First-principles data

- a shorted capacitor of polar (Pca21) HfO2 (111) between Ru(0001) electrodes, 6 cation planes thick, hcp Ru strained to fit the film, abrupt single-domain model, polarization counted from cubic fluorite, with 1/2 F added for each outermost cation at its top interface, polarized away from the top interface, at the interface that the polarization points away from: r²SCAN+rVV10 (remark: not checked against measurements) areal density of contacts from the film's Hf to the electrode's Ru 13.4 per nm², shortest length of contacts from the film's Hf to the electrode's Ru 3.51 Å, mean length of contacts from the film's Hf to the electrode's Ru 3.70 Å
- short-circuited RuO2(100)/Hf0.5Zr0.5O2(001)/RuO2(100) capacitor with a polar Pca2_1 film and O-terminated electrodes, 8 cation planes thick, ordered alloy, rutile RuO2 strained to fit the film, abrupt single-domain model, polarization counted from cubic fluorite, with 1/2 O added for each outermost cation at its top interface, polarized toward the top interface, at the interface that the polarization points toward: r²SCAN+rVV10 (remark: not checked against measurements; the film reconstructed here) areal density of contacts from the film's Hf to the electrode's Ru 6.3 per nm², shortest length of contacts from the film's Hf to the electrode's Ru 3.07 Å, mean length of contacts from the film's Hf to the electrode's Ru 3.33 Å